Simulation summary

formula  symmetry  system  theory  remark  defect formation enthalpy with the Fermi energy at midgap [eV]
Al2CS  I-42d  Al vacancy, in the growth that favours it most  r2SCAN with HSE06 band edges  further charges may be stable  4.96
La2MgNiO6  R-3  Al on Mg's site, in the growth that favours it most  r2SCAN with HSE06 band edges  further charges may be stable  0.20